First-principles data

Formula	Space group	Case	Method	Result
SrSiO$_{3}$ (strontium metasilicate)	P2$_{1}$2$_{1}$2$_{1}$	(001)-oriented surface, O termination above Sr	DFT-r2SCAN	vertical relaxation of surface oxygen (negative towards the centre of the slab) -0.09 angstrom
(10-110) Zr$_{5}$C$_{4}$O surface	R-3m	Zr$_{5}$C$_{4}$O termination above Zr$_{5}$C$_{4}$O	DFT-r2SCAN	vertical relaxation of surface carbon (negative towards the centre of the slab) 0.00 angstrom; vertical relaxation of surface oxygen (negative towards the centre of the slab) -0.07 angstrom